In-Ga-Zn oxide (amorphous, 3:1:2 metal atomic ratio), H atom (neighbours In at 1.86 Å (which has 4 O), In at 2.02 Å (5 O); nearest O at 2.75 and 2.78 Å) at an O vacancy holding two H (charge 0; as two H on metals; the missing O was bonded to 2 In, 1 Ga and 1 Zn; nearest metals In at 2.0 Å, In at 2.2 Å, Ga at 2.3 Å, Zn at 2.8 Å and Ga at 3.3 Å)
functional: LAK on r2SCAN geometries
remark: such values missed their lab check, which had only other elements; a learned potential made the glass; includes a lasting rearrangement of the glass
nuclear quadrupole coupling constant C_Q of ²H: 0.057 MHz
quadrupolar asymmetry parameter ηQ: 0.20